{"formula": "Co(acac)2 adsorbed on Si-terminated CoSi2(111) precovered with 4.7 I per nm²", "case": "1.49 nm² cell, acac: acetylacetonate", "xc": "optB88-vdW//rev-vdW-DF2", "remark": "the same calculation in rev-vdW-DF2 missed its lab check on clean surfaces", "adsorption energy (negative values indicate binding) [eV]": -1.18}
{"formula": "atomic I adsorbed on Si-terminated NbSi2(10-12) precovered with 7.8 CH3O per nm²", "case": "1.53 nm² cell", "xc": "r2SCAN+rVV10//rev-vdW-DF2", "remark": "the same calculation in rev-vdW-DF2 missed its lab check on clean surfaces; the surface itself rearranges", "adsorption energy (negative values indicate binding) [eV]": -1.85, "shift in adsorption energy vs. the clean surface (positive if weaker) [eV]": 1.04}